Simulation summary

encounter complex of RuH₂(PF₃)₃ and CH₃CH₂I en route to the oxidative-addition product RuH₂(C₂H₅)I(PF₃)₃ in the gas phase, singlet | ωB97X-D3(BJ) | C-I internuclear distance for the bond broken in going from reactants to products: 2.13 Å | C-I MBO (bond broken on reaction): 1.00 | r_Ru–C (bond formed during the reaction): 3.79 Å | bond order (Mayer) of the Ru–C bond formed on going from reactants to products: 0.00 | r_Ru–I (bond formed during the reaction): 2.69 Å | bond order (Mayer) of the Ru–I bond formed on going from reactants to products: 0.61